Simulation summary

When the Si_Ga–Li_Ga complex in wurtzite GaN (ground-state configuration in each charge state) is calculated with HSE06 (remark: its two charges lie on unlike sites or axes; not checked against measurements), the transition level above valence band (+1/0) is 0.26 eV, the pressure coefficient of the transition level's height above the valence band (+1/0) is -7 meV/GPa and the pressure coefficient of the transition level's depth below the conduction band (+1/0) is 45 meV/GPa.
When Sn_S in ordered GeSe0.75S0.25 [P-1] (atomically ordered alloy) is calculated with r2SCAN+rVV10 with HSE06 band edges (remark: a lower state may be missing; a charge may not be stable), the transition level above valence band (0/-1) is 0.72 eV, the transition level below conduction band (0/-1) is 0.74 eV, the transition level above valence band (-1/-2) is 0.82 eV and the transition level below conduction band (-1/-2) is 0.64 eV.
When Ge_Mo in 2H-MoTe2 [P6_3/mmc] is calculated with HSE06 (remark: a charge may not be stable), the transition level above valence band (-1/-2) is 1.11 eV and the transition level below conduction band (-1/-2) is 0.10 eV.
We ran HSE06 on Ga on Ge's site next to N on Ge's site in diamond-cubic Ge [Fd-3m] (in its lowest form at each charge) and found that its transition level above valence band (0/-1) is 0.54 eV, its pressure coefficient of the transition level's height above the valence band (0/-1) is 26 meV/GPa and its pressure coefficient of the transition level's depth below the conduction band (0/-1) is 25 meV/GPa.
We ran HSE06 on Pd_i in ordered Hf0.5Zr0.5O2 [P2_1] (atomically ordered alloy) (remark: a lower state may be missing; less sure for a partly filled d or f shell; a charge may not be stable; the host's gap may be too narrow; this method missed its lab check) and found that its transition level above valence band (-3/-4) is 5.21 eV and its transition level below conduction band (-3/-4) is 0.52 eV.
When Re_Y in Y3Al5O12 garnet is calculated with DD-RSH-CAM (remark: spin-orbit coupling matters here, and is left out; less sure for a partly filled d or f shell; the host's gap may be too wide), the transition level above valence band (0/-1) is 5.75 eV, the transition level below conduction band (0/-1) is 2.33 eV, the transition level above valence band (-1/-2) is 7.10 eV and the transition level below conduction band (-1/-2) is 0.98 eV.
We ran r2SCAN with HSE06 band edges + a polaron self-interaction correction on Li_Al in Al7BN8 [Cm] (alloy with ordered site occupancy, 4b crystallographic site with 4 adjacent nitrogen atoms, 1.90 Å away on average) (remark: a lower state may be missing; the host's gap may be too narrow) and found that its transition level above valence band (-1/-2) is 1.95 eV and its transition level below conduction band (-1/-2) is 3.14 eV.
When the V_Ga–S_As complex in zinc blende GaAs [F-43m] (spin magnetic moments of 1 and 0 μB in charge states -1 and -2, respectively) is calculated with HSE06, the transition level above valence band (-1/-2) is 0.49 eV and the transition level below conduction band (-1/-2) is 0.86 eV.